Computed values

formula, space group, case, method, remark, semilocal electron affinity [eV], semilocal ionisation energy [eV]
BaNb₂O₆(100), Fm3̄m, -, r2SCAN, the crystal distorts in a learned potential, 3.44, 5.31
Cu₂In₂Te₃S(110), C2, -, r2SCAN+rVV10, -, 4.33, 4.91
AgTaWO₆(112̄0), R3, -, r2SCAN+rVV10, a learned potential puts a cut that couldn't be used 0.31 J/m² lower, 5.72, 7.76
Hg₄CdS₅(112̄0), P3m1, -, r2SCAN+rVV10, -, 5.27, 5.36
CuIrF₆(011̄2), R3̄, -, r2SCAN+rVV10, -, 7.11, 7.31
schiavinatoite (NbBO₄), -, (101) facet, r2SCAN+rVV10, about 0.7 eV more on a face of like energy, 4.17, 7.33
Ge₄Se₉(001), Pca2₁, -, r2SCAN+rVV10, from the mean of two unlike faces, 4.14, 5.79
Cu₂MgSnTe₄(001), I4̄2m, -, r2SCAN+rVV10, -, 4.38, 4.78
BaY₂MgO₅(013), Immm, -, r2SCAN+rVV10, about 0.7 eV less on a face of like energy, 1.83, 5.25
Hg₃GeO₂F₆(101̄1), P3̄m1, -, r2SCAN+rVV10, -, 5.89, 8.16
pyrochlore Bi2Sn2O7, Fd-3m, (110) surface, r2SCAN+rVV10, the crystal distorts in a learned potential, 3.30, 6.41
gamma-TeO₂(011), -, -, r2SCAN, about 0.6 eV less on a face of like energy, 2.90, 6.39
KBO₂(011̄2), R3̄c, -, r2SCAN+rVV10, about 1.4 eV more on a face of like energy, -0.32, 4.52
Hg₃BeS₄(001), I4̄2m, -, r2SCAN+rVV10, about 0.3 eV more on a face of like energy, 4.76, 5.61
Ba₂LuSbO₆(100), Fm3̄m, -, r2SCAN+rVV10, from the mean of two faces 1.5 eV apart, 0.67, 5.10
KDyO₂(101̄4), R3̄m, -, r2SCAN+rVV10, 4f levels left out, 0.00, 4.43
β-SrGe(PO₄)₂(112̄), -, -, r2SCAN+rVV10, -, 3.01, 8.28
NaSi(100), C2/c, -, r2SCAN+rVV10, -, 1.84, 3.25
Ga2SnBr6, R3, (0001) surface, r2SCAN+rVV10, -, 3.59, 6.24
TbNbO4, C2/c, (010) surface, r2SCAN+rVV10, 4f levels left out, 3.55, 7.68
CaYO2(O2), Cm, (010) surface, r2SCAN, a learned potential puts a cut that couldn't be used 0.30 J/m² lower, 4.66, 5.21
Rb₂Sn₂O₃(0001), R3̄m, -, r2SCAN+rVV10, -, 1.23, 2.54
TbH₂Br(0001), R3̄m, -, r2SCAN+rVV10, 4f levels left out, 3.44, 5.43
Gd3YO6, R-3, (21-34) surface, r2SCAN, about 0.3 eV less on a face of like energy, 0.77, 5.12